1. β-Ga2O3 in C2/m, Mn on Ga's site, octahedral Ga site, neutral, 4 unpaired electrons, 1e20 defects/cm³, 300 K, relaxation-time approximation: HSE06 (partly with r²SCAN force constants) + T-matrix and Boltzmann transport (remark: the same calculation in r2SCAN missed its lab check; leaves out scattering by the defect's spin or reorientation) phonon frequency (below which 50% of the heat is carried) 2.2 THz, phonon mean free path (below which 50% of the heat is carried) 74 nm